| Crystal | Space group | Theory | Volume [Å³ per atom] |
|---|---|---|---|
| BaSrCd3Hg | R3m, #160 | PBEsol | 28 |